optB88-vdW//r²SCAN+rVV10 predicts that the reaction Ru(tmm)(CO)3 → C7H5O3Ru* + H* (by C-H scission; Ru(tmm)(CO)3 = tricarbonyl(trimethylenemethane)ruthenium) at a full inhibitor layer of butylphosphonic acid (bound by BuPO3H2 → PC4H10O3* + ½ H2; 5.7 per nm²), less one molecule per cell, on clean (0001) surface of ruthenium (cell footprint 1.57 nm²) (remark: not checked against measurements; the reference layer relaxed to a lower form; the top may be a constrained point on the way into the layer) has a saddle-point energy relative to the isolated reactants of 1.73 eV and a ΔE‡ shift of the TS level by the inhibitor (inhibited − uninhibited, best site on each) of 4.45 eV. ωB97M-V//ωB97X-D3(BJ) predicts that gaseous RuF2 (name: ruthenium difluoride) has a Ru 4d weight in the hole orbital created by vertical ionization of 49 %, a Ru 5s weight in the hole orbital created by vertical ionization of 30 %, a F 2p weight in the hole orbital created by vertical ionization of 16 %, a portion of the vertically ionised orbital falling outside the shells occupied in the free atoms of 5 % and an rms radius of the hole orbital for vertical ionization of 1.4 Å. vdW-DF2 predicts that AlMeCl2 adsorbed on bare Co(0001) (coverage 1.19 per nm², reacted: split into AlCH3 (on Co) and 2 × Cl (on Co), 2 Al-Cl bonds opened) (remark: the same calculation in r2SCAN+rVV10 missed its lab check; counts from the monomer, though the vapour can be largely dimers) has a reactive adsorption energy relative to the gas-phase molecule (negative = exothermic) of -0.89 eV. HSE06 (relaxed in HSE06) predicts that the Cl dopant at the O site of amorphous In-Zn-O with cation ratio In:Zn = 1:2 (mean over sites, EF = E_CBM, vs. ½Cl2 and ½O2) (remark: a learned potential made the glass; not checked against measurements; some of its traps are shallow in r2SCAN, and may ionise in a larger cell) has a formation energy in charge state -1 of 2.82 eV. optB88-vdW//rev-vdW-DF2 gives the reaction MoH2(cyclo[CCHCHCHCH])(Cp)* → MoH2(Cp)* + cyclo[CCHCHCHCH]* on Si-terminated tetragonal MoSi2(112) (remark: this method puts whole depositions too far uphill) a surface reaction energy ΔE, each adsorbate in its own cell of -0.17 eV. B2GP-PLYP-D3(BJ)//ωB97X-D3(BJ) gives the gas-phase dissociative electron attachment e⁻ + V(NMe2)4 → V(NMe2)3⁻ + NMe2 (remark: not checked against measurements) a thermodynamic threshold energy at 0 K of 2.87 eV. harmonic transition-state theory on rev-vdW-DF2 gives the reaction AlHI2* → AlHI* + I* on Al-terminated Al3Ti(110) (remark: this method missed its lab check on barriers) a log10(kf/s⁻¹) at 200 °C of 9.8, a log10(kf/s⁻¹) at 300 °C of 10.3, a log10(kf/s⁻¹) at 400 °C of 10.6, a log₁₀(k_−1/s⁻¹), reverse step, per site with θ = 1 for each reacting adsorbate, T = 300 °C of 12.3 and a log10 of the reaction probability per gas-surface collision at 300 °C of 0.0. binary-encounter-Bethe (BEB) theory on Hartree-Fock orbitals with an ωB97M-V threshold gives gaseous Zr(NH2)2(NMe2)2 (name: diamidobis(dimethylamido)zirconium) (remark: not checked against measurements; Hartree-Fock's electronic state may differ from DFT's) a Maxwellian electron-impact ionization rate coefficient at Te = 2 eV of 9e-16 m³/s, a Maxwellian electron-impact ionization rate coefficient at Te = 3 eV of 6e-15 m³/s, a Maxwellian electron-impact ionization rate coefficient at Te = 5 eV of 3.5e-14 m³/s and a Maxwellian electron-impact ionization rate coefficient at Te = 10 eV of 1.7e-13 m³/s. rev-vdW-DF2 gives the band of the N-C stretch of CH2 bonded to C and N (mixed with the N-C stretch of CH3 bonded to N; skeletal bend at Hf bonded to three N and Si; the higher in wavenumber of 2 such; 3 modes per cell) at the reacting site after the step Si-H* + Hf(NEtMe)4 → Si-Hf(NEtMe)3* + HNEtMe on H–Si(100)(2×1) with one Si–H bond per dimer atom (cell covering 1.2 square nanometres) (remark: the product may have lower forms) an average bond length for the stretching mode of 1.458 Å. RPBE ΔSCF on r²SCAN+rVV10 geometries predicts that a C atom (in C11H13Hf; bonded to 3 H and Hf, and to Mo of the surface) of reacted HfCp2Me2 (split into C11H13Hf (on Mo) and CH3 (on Mo)) on bare Mo(110) (coverage 0.89 per nm²) (remark: not checked against measurements; other products may be lower) has a core-level C 1s binding-energy shift (relative to C bonded to 3 H and Hf in gaseous HfCp2Me2, after adding the adsorbate-free surface's work function) of -0.48 eV. optB86b-vdW gives monolayer MoS2 sandwiched between two WS2 monolayers in AbA BcB CbC registry (lettered from the bottom) (site order bottom to top, uppercase = anion, coherently strained layers) (remark: not checked against measurements) a calculated band-gap energy of 1.15 eV. HSE06 + transition-state theory with a kT/h prefactor gives three-coordinated Si defect (2 × Si, 1 × O neighbors) near the interface of Si(001) with a SiO2/Hf0.5Zr0.5O2 stack, SiO2 next to the Si (0.5 Å into the Si from interface 4, the lower (001) face of Si against SiO2, total charge 0, reaction: Si• + H2 → Si-H + H) (remark: one path at one site in one model; the released atom ends up bonded, not free; this method missed its lab check) a log₁₀ of the forward reaction rate (s⁻¹) including zero-point energy at 125 °C of 1.7, a log₁₀ of the forward reaction rate (s⁻¹) including zero-point energy at 400 °C of 6.5, a log10 of the reverse-reaction rate per second with zero-point vibrational energy correction, 125 °C of -2.5 and a log10 of the reverse-reaction rate per second with zero-point vibrational energy correction, 400 °C of 4.0.